[r²SCAN (VASP, on a learned potential's structure, cutoff ev: 450, mesh ang: 32)] Cu Σ19(331) grain boundary: specific grain-boundary energy = 0.92 J m⁻²